First-principles data

Task: estimate the r2SCAN+rVV10 on rev-vdW-DF2 geometries result for an ordered monolayer of the phosphonic acid C6H2F5O3P (R-PO(OH)2 → RPO3H* + ½ H2, R = pentafluorophenyl) on clean Ir(111) single-crystal surface (coverage 2.62 molecules nm⁻², 1 per surface cell) (remark: not checked against measurements).
Answer: work function of the bare surface 5.63 eV

Task: estimate the optB88-vdW on rev-vdW-DF2 geometries result for an ordered monolayer of the phosphonic acid C6H7O3P (R-PO(OH)2 → RPO3H* + ½ H2, R = phenyl) on bare θ-TaN(0001), Ta termination (coverage 4.48 molecules nm⁻², 2 per surface cell) (remark: not checked against measurements; noisy by about 0.05 eV).
Answer: work function of the bare surface 5.26 eV

Q: What does optB88-vdW on rev-vdW-DF2 geometries give for an ordered monolayer of the thiol C7H8S (R-SH → RS* + ½ H2, R = benzyl) on bare Ag(111) (3.97 molecules per nm², 2 per cell) (remark: not checked against measurements; noisy by about 0.05 eV)?
A: The work function of the bare surface is 4.81 eV.

Q: What does optB88-vdW on rev-vdW-DF2 geometries give for an ordered monolayer of the carboxylic acid C9H18O2 (R-COOH → RCOO* + ½ H2, R = octyl) on clean Pd(111) single-crystal surface (coverage 5.09 molecules nm⁻², 1 per surface cell) (remark: not checked against measurements; r2SCAN+rVV10's magnetism here may be an artefact; noisy by about 0.05 eV)?
A: The work function of the bare surface is 5.59 eV.